Computed values

dielectric-dependent r²SCAN hybrid on r²SCAN geometries gives substitutional Te on the P site at the In-core 30° Shockley partial in cubic InP (indium monophosphide) in F-43m (Burgers vector 1/6⟨112⟩, line along ⟨110⟩, glide plane (111), core structure: glide set, with its core atoms paired along the line, one defect per 16.7 Å of line) (remark: the same calculation in r2SCAN missed its lab check in Si; includes the potential of a charged line, which depends on the cell) a binding energy to the dislocation (positive if they attract, charge +1) of 0.39 eV.
DFT-r2SCAN gives Si-site V at the Si-core Frank partial dislocation of vacancy character in hexagonal SiC (carborundum) in P63mc (polytype 4H, Burgers vector b = 1/4[0001], line sense ⟨11-20⟩, fault lying in (0001), best core structure located, defects 12.3 Å apart along the core) (remark: this method missed its lab check in Si) a binding energy to the dislocation (positive if they attract, Fermi level 0.57 eV above the valence band) of 1.15 eV and a binding energy to the dislocation (positive if they attract, Fermi level 1.74 eV above the valence band) of 1.38 eV.
HSE06 on r²SCAN geometries gives P on Ga's site at the Ga core of the 90° Shockley partial in GaAs in F-43m (Burgers vector 1/6⟨112⟩, line along ⟨110⟩, glide plane (111), core structure: glide set, with the double-period reconstruction, one defect per 16.0 Å of line) (remark: the same calculation in r2SCAN missed its lab check in Si; includes the potential of a charged line, which depends on the cell) a binding energy to the dislocation (positive if they attract, charge +2) of 1.81 eV and a binding energy to the dislocation (positive if they attract, charge +1) of 1.69 eV.
dielectric-dependent r²SCAN hybrid on r²SCAN geometries gives Pt on Si's site at the perfect screw dislocation in Si in Fd-3m (Burgers vector 1/2⟨110⟩, line along ⟨110⟩, core structure: glide set, reconstructed with a double period, one defect per 15.4 Å of line) (remark: the same calculation in r2SCAN missed its lab check) a binding energy to the dislocation (positive if they attract, charge 0) of 1.58 eV.
DFT-r2SCAN predicts that N on an interstitial site at the Shockley partial with a 90° angle between Burgers vector and dislocation line in cubic Ge (germanium) in Fd-3m (Burgers vector 1/6⟨112⟩, line along ⟨110⟩, glide plane (111), core structure: glide set, with the double-period reconstruction, one defect per 16.1 Å of line) (remark: this method missed its lab check in Si; the core shifts or is rebuilt, so it depends on the defects' spacing) has a binding energy to the dislocation (positive if they attract, charge -1) of 1.90 eV.